{"formula": "clean Mo(110)", "case": "MoCl5 adsorbed on a full inhibitor layer of pyrrole (bound by pyrrole → C4H4N* + ½ H2; 4.6 per nm²), less one molecule per cell,, supercell area of 1.54 nm²", "xc": "transition-state theory on optB88-vdW//r2SCAN+rVV10", "remark": "not checked against measurements; the inhibitors move aside, over an unknown barrier; with estimated vibrations", "Arrhenius E_a for molecular desorption at 400 °C [eV]": 2.94, "lg(k_des/s⁻¹), molecular desorption, T = 250 °C": -10.3, "lg(k_des/s⁻¹), molecular desorption, T = 400 °C": -3.9, "lg(k_des/s⁻¹), molecular desorption, T = 550 °C": 0.1}
{"formula": "elementary step Ru(PF3)4* + * → Ru(PF3)3* + PF3* on Ru(0001)", "xc": "optB88-vdW//rev-vdW-DF2", "remark": "this method puts whole depositions too far uphill", "reaction energy at infinite separation of the adsorbed species [eV]": -1.29}